DFT results

Compound  System  Method  Remark  Result
initially bare (110)-oriented rutile TiO2 after replacement of 3.5 × 10¹⁴ O atoms/cm² with 2 Br per atom removed  reaction O(surface) + 2 HBr(g) → 2 Br(surface) + H2O(g), cell area 1.15 nm²  RPBE//r2SCAN+rVV10  not checked against measurements; sensitive to the slab's thickness  average reaction energy from zero to this coverage 0.14 eV; mean ΔE_rxn from 2.6 nm⁻² up to this coverage 0.91 eV
hydroxylated monoclinic HfO2(-111) surface bearing 2.3 terminal OH/nm² and 2.3 bridging OH/nm², after 3.1 OH/nm² were substituted by Cl  reaction OH(surface) + 1/2 Cl2(g) → Cl(surface) + 1/2 O2(g) + 1/2 H2(g), cell area 1.31 nm²  r2SCAN+rVV10  not checked against measurements  average reaction energy from zero to this coverage 1.11 eV
Br-adsorbed Cu(111) (θ = 6.1 Br/nm², initially adsorbate-free surface)  reaction HBr(g) → Br(surface) + 1/2 H2(g), cell area 0.66 nm²  r2SCAN+rVV10  this method missed its lab check  average reaction energy from zero to this coverage -1.70 eV
restructured surface of fluorine-containing amorphous Al2O3 following exchange of 0.9 oxygen atoms per nm² for 2 F apiece  reaction O(surface) + 2 HF(g) → 2 F(surface) + H2O(g), cell area 1.11 nm²  HSE06//r2SCAN+rVV10  not checked against measurements; one patch of a glass that a learned potential made  average reaction energy from zero to this coverage -1.43 eV
initially bare ZrO2(-111) (monoclinic phase) + 6.8 HF/nm² adsorbed  reaction HF(g) → HF(surface, split or whole), cell area 1.33 nm²  RPBE//r2SCAN+rVV10  not checked against measurements; a rebuilt layer, which a real surface needn't reach  average reaction energy from zero to this coverage -1.20 eV; mean ΔE_rxn from 5.3 nm⁻² up to this coverage -1.18 eV
AlN(10-10) surface carrying 6.5 adsorbed chlorine atoms per nm², with no adsorbates beforehand  reaction 1/2 Cl2(g) → Cl(surface), cell area 0.93 nm²  r2SCAN+rVV10  not checked against measurements; a rebuilt layer, which a real surface needn't reach  average reaction energy from zero to this coverage -2.35 eV; mean ΔE_rxn from 4.3 nm⁻² up to this coverage -2.82 eV
rearranged form of amorphous Ta2O5 with OH, after adsorbing 3.1 HF per nm²  reaction HF(g) → HF(surface, split or whole), 1.27 nm² cell  RPBE//r2SCAN+rVV10  not checked against measurements; one patch of a glass that a learned potential made  average reaction energy from zero to this coverage -1.03 eV; mean ΔE_rxn from 1.6 nm⁻² up to this coverage -1.03 eV
initially bare Al(111), after adsorbing 14.5 N per nm²  reaction 1/2 N2(g) → N(surface), 0.83 nm² cell  rev-vdW-DF2//r2SCAN+rVV10  r2SCAN+rVV10 missed its lab check; a rebuilt layer, which a real surface needn't reach  average reaction energy from zero to this coverage -2.05 eV; mean ΔE_rxn from 10.9 nm⁻² up to this coverage -2.55 eV
mixed H/F-terminated Si(100)-(2×1), made from the one-H-per-dimer-atom surface by replacing 6.8 H per nm² with F  reaction H(surface) + 1/2 F2(g) → F(surface) + 1/2 H2(g), cell area 1.18 nm²  HSE06//r2SCAN+rVV10  r2SCAN+rVV10 missed its lab check on metals  average reaction energy from zero to this coverage -3.69 eV
initially bare Ge(100), with buckled dimers (p(2×2)), after adsorbing 1.6 O per nm²  reaction 1/2 O2(g) → O(surface), 1.28 nm² cell  RPBE//r2SCAN+rVV10  r2SCAN+rVV10 missed its lab check on metals; a rebuilt layer, which a real surface needn't reach  average reaction energy from zero to this coverage -2.02 eV; mean ΔE_rxn from 0.8 nm⁻² up to this coverage -1.97 eV
Cl-adsorbed Pt(111) (θ = 5.0 Cl/nm², initially adsorbate-free surface)  reaction 1/2 Cl2(g) → Cl(surface), cell area 0.80 nm²  RPBE//r2SCAN+rVV10  r2SCAN+rVV10 missed its lab check; r2SCAN+rVV10's magnetism here may be an artefact  average reaction energy from zero to this coverage -0.85 eV; mean ΔE_rxn from 3.7 nm⁻² up to this coverage -0.67 eV
2D MoS2 (one monolayer thick) after uptake of 11.5 F atoms per nm²  reaction F(g) → F(surface), cell area 1.40 nm²  rev-vdW-DF2//r2SCAN+rVV10  not checked against measurements; a rebuilt layer, which a real surface needn't reach; its electronic state is in doubt  average reaction energy from zero to this coverage -3.06 eV
(010)-oriented β-Ga2O3 with a hydroxylated surface (5.8 terminal and 5.8 bridging OH/nm² before exchange) on which bromine has displaced 2.9 OH/nm²  reaction OH(surface) + 1/2 Br2(g) → Br(surface) + 1/2 O2(g) + 1/2 H2(g), cell area 1.37 nm²  rev-vdW-DF2//r2SCAN+rVV10  not checked against measurements  average reaction energy from zero to this coverage 1.35 eV
Cl-substituted, OH-terminated amorphous InGaZnO4 (rearranged, 1.7 OH nm⁻² replaced)  reaction OH(surface) + HCl(g) → Cl(surface) + H2O(g), cell area 1.16 nm²  rev-vdW-DF2//r2SCAN+rVV10  not checked against measurements; one patch of a glass that a learned potential made  average reaction energy from zero to this coverage -0.79 eV; mean ΔE_rxn from 0.9 nm⁻² up to this coverage -0.65 eV
TiN(100) surface carrying 1.4 adsorbed bromine atoms per nm², with no adsorbates beforehand  reaction 1/2 Br2(g) → Br(surface), cell area 0.71 nm²  RPBE//r2SCAN+rVV10  not checked against measurements  average reaction energy from zero to this coverage -1.92 eV
Si0.5Ge0.5(100)-(2×1) with one H per dimer atom, at an adsorbed HCl amount of 3.3 nm⁻²  reaction HCl(g) → HCl(surface, split or whole), cell area 1.23 nm²  r2SCAN+rVV10  this method missed its lab check on metals; a rebuilt layer, which a real surface needn't reach; one random arrangement of the alloy  average reaction energy from zero to this coverage -0.86 eV; mean ΔE_rxn from 2.4 nm⁻² up to this coverage -0.77 eV
H-adsorbed Mo(110) (θ = 10.7 H/nm², initially adsorbate-free surface)  reaction 1/2 H2(g) → H(surface), cell area 0.84 nm²  RPBE//r2SCAN+rVV10  r2SCAN+rVV10 missed its lab check  average reaction energy from zero to this coverage -0.58 eV; mean ΔE_rxn from 7.2 nm⁻² up to this coverage -0.53 eV
initially bare wurtzite ZnO(10-10), after replacing 6.0 O per nm² by 2 Cl each  reaction O(surface) + 2 HCl(g) → 2 Cl(surface) + H2O(g), 1.34 nm² cell  RPBE//r2SCAN+rVV10  not checked against measurements  average reaction energy from zero to this coverage -1.64 eV; mean ΔE_rxn from 4.5 nm⁻² up to this coverage -1.31 eV
HF/GaN(10-10) (6.1 molecules nm⁻² adsorbed on the clean surface)  reaction HF(g) → HF(surface, split or whole), cell area 0.99 nm²  HSE06//r2SCAN+rVV10  not checked against measurements  average reaction energy from zero to this coverage -2.62 eV; mean ΔE_rxn from 4.1 nm⁻² up to this coverage -2.40 eV
N-adsorbed Ni(100) (θ = 8.3 N/nm², initially adsorbate-free surface)  reaction N(g) → N(surface), cell area 0.96 nm²  r2SCAN+rVV10  this method missed its lab check; its electronic state is in doubt  average reaction energy from zero to this coverage -5.82 eV
S-adsorbed Ir(111) (θ = 15.7 S/nm², initially adsorbate-free surface)  reaction S(g) → S(surface), cell area 0.76 nm²  rev-vdW-DF2//r2SCAN+rVV10  r2SCAN+rVV10 missed its lab check; a rebuilt layer, which a real surface needn't reach  average reaction energy from zero to this coverage -3.95 eV
initially bare bixbyite In2O3(111), after adsorbing 2.3 H per nm²  reaction 1/2 H2(g) → H(surface), 1.78 nm² cell  r2SCAN+rVV10  not checked against measurements; electrons probably enter the slab's conduction band, so it's sensitive to the cell and method  average reaction energy from zero to this coverage -0.60 eV
rearranged bare (0001) surface of β-Si3N4 after chlorine replaces 4.0 nitrogen atoms per square nanometer in a ratio of 3 Cl to one N  reaction N(surface) + 3/2 Cl2(g) → 3 Cl(surface) + 1/2 N2(g), cell area 1.50 nm²  rev-vdW-DF2//r2SCAN+rVV10  not checked against measurements; a rebuilt layer, which a real surface needn't reach; its edge-sharing tetrahedra may be unusually reactive  average reaction energy from zero to this coverage -5.19 eV
initially bare diamond(100), with symmetric dimers (2×1), after adsorbing 7.9 H per nm²  reaction 1/2 H2(g) → H(surface), 1.01 nm² cell  r2SCAN+rVV10  this method missed its lab check on metals; r2SCAN+rVV10's magnetism here may be an artefact  average reaction energy from zero to this coverage -2.06 eV; mean ΔE_rxn from 4.0 nm⁻² up to this coverage -2.05 eV